DFT results

B3LYP-D4/C-PCM with 12 explicit outer waters run on [AsO2(HPO4)(OH)]²⁻ dissolved in water, tetrahedral, singlet, ligand bound by 1 phosphoryl O, protonated at phosphoryl O; ligand, in any protonation state: phosphate finished: mean arsenic–phosphoryl oxygen bond length = 1.785 Å, mean As–oxo bond distance = 1.663 Å, mean As–O(hydroxo) distance = 1.756 Å, no. of H-bonds donated to outer H₂O = 1, total number of HBs accepted from the outer solvating waters = 10